PW91 predicts that Hf7ZrC8 in P4/mmm, #123 (remark: doubtful: it includes the strain energy of another functional's geometry) has a ΔE_f of -1.01 eV atom⁻¹.
PBE predicts that SrCa5Nb2O8 in I4/mmm, #139 (remark: doubtful: it includes the strain energy of another functional's geometry) has a ΔE_f of -2.34 eV atom⁻¹.
PBE+D3(BJ) predicts that 1T-hafnium diselenide in P-3m1, #164 has a ΔE_f of -1.33 eV atom⁻¹.
PET-OMAD-S (machine-learned potential) gives In3Al3AsP5 in Cm, #8 a ΔE_f of -0.35 eV atom⁻¹.
PBEsol predicts that Cs2TeSeO8 in I-4m2, #119 has a ΔE_f of -0.84 eV atom⁻¹.
PBE+D3(BJ) predicts that PtSeTe in P3m1, #156 has a ΔE_f of -0.38 eV atom⁻¹.
PBE gives RuCo2 in P-3m1, #164 a ΔE_f of 0.18 eV atom⁻¹.
PET-OMat-S (machine-learned potential) predicts that Ga5AlP6 in Pm, #6 has a ΔE_f of -0.46 eV atom⁻¹.
r2SCAN gives Al4AsSb3 in Amm2, #38 a ΔE_f of -0.33 eV atom⁻¹.
r2SCAN gives CuSnO2 in P4mm, #99 (remark: doubtful: it includes the strain energy of another functional's geometry) a ΔE_f of -0.87 eV atom⁻¹.
PBE gives CdMnO2 in Cm a ΔE_f of -1.17 eV atom⁻¹.
PET-OMAD-S (machine-learned potential) predicts that Sn2SbBr in P-6m2, #187 has a ΔE_f of -0.27 eV atom⁻¹.
PBE+D4 gives Hg2SSe in P3m1 (remark: doubtful: it includes the strain energy of another functional's geometry) a ΔE_f of -0.18 eV atom⁻¹.
r2SCAN gives IrCoSi2 in P21, #4 (remark: doubtful: it includes the strain energy of another functional's geometry) a ΔE_f of -0.52 eV atom⁻¹.
WC predicts that Sc4AlGaN6 in Cmmm (remark: doubtful: it includes the strain energy of another functional's geometry) has a ΔE_f of -1.80 eV atom⁻¹.
LAK predicts that In2Ga3P2As3 in Cm (remark: doubtful: it includes the strain energy of another functional's geometry) has a ΔE_f of -0.46 eV atom⁻¹.